Formula & Space group & Case & Method & Remark & Result \\
\hline
Nb2O2F3 & No. 15 & biaxially strained by +3% in the (001) plane & PBEsol & doubtful & longest distance from F to its first shell of neighbours 2.130 Å \\
Co3Li4OF8 & No. 8 & biaxially strained by +1% in the (100) plane & r2SCAN & - & longest distance from F to its first shell of neighbours 2.208 Å; strain normal to the (100) plane -0.751 % \\
PdCuNa4F8 & No. 2 & biaxially strained by -1.2% in the (001) plane & r2SCAN & - & longest distance from F to its first shell of neighbours 1.993 Å; strain normal to the (001) plane 1.403 % \\
Na2LiAg2F5 & Imm2 & at 9 GPa & PBE & - & longest distance from F to its first shell of neighbours 2.409 Å; change in volume -12.41 % \\
Ti2Ba2N3F3 & No. 8 & biaxially strained by +0.8% in the (010) plane & PBE & - & longest distance from F to its first shell of neighbours 2.148 Å; strain normal to the (010) plane -0.309 % \\
ordered Cd0.5Zn0.5F2 & No. 65 & under 12 GPa & PBEsol & - & longest distance from F to its first shell of neighbours 2.164 Å; change in volume -9.314 % \\
PHF2 & P212121 & -1.5% biaxial strain in the (001) plane & r2SCAN+D3(BJ) & - & longest distance from F to its first shell of neighbours 1.613 Å; strain normal to the (001) plane 0.459 % \\
Cu2LiF5 & No. 63 & -1.2% [001] uniaxial strain & PBEsol & - & longest distance from F to its first shell of neighbours 2.113 Å; mean transverse strain 0.280 % \\